DFT results

pristine W(110) compared with an amorphous Si3N4 surface carrying 4.3 NH2 and 4.3 NH groups per nm², initial uptake of tetrakis(dimethylamido)hafnium after the inhibitor trimethoxy(propyl)silane (100 Pa; a full layer wherever it stays), precursor at 10 Pa / transition-state theory on rev-vdW-DF2//r2SCAN+rVV10 (no better than guessing on published processes) (remark: this method missed its lab check on sticking probabilities; first steps on ideal surfaces, not a film's selectivity; one patch of a glass that a learned potential made; the slab has a lower form; this approach missed its lab check on selectivity) / log10 of the ratio of the uptake rate on W(110) to that on Si3N4 at 150 °C -15.3